Simulation summary

| Crystal | Theory | Remark | Log10 of an upper bound on the high-pressure rate constant in s⁻¹ (200 °C) | Log10 of an upper bound on the high-pressure rate constant in s⁻¹ (300 °C) | Log10 of an upper bound on the high-pressure rate constant in s⁻¹ (400 °C) |
|---|---|---|---|---|---|
| gas-phase reaction Al(NMe2)2(OiPr) → Al(NMe2)2 + OiPr | a collision-limit estimate on ωB97M-V//PBE0-D3(BJ) | not checked against measurements | -34.9 | -25.3 | -18.5 |
| gas-phase reaction ZnMeBr → ZnBr + Me | a collision-limit estimate on PBE0-D3(BJ) | not checked against measurements | -15.0 | -9.2 | -5.2 |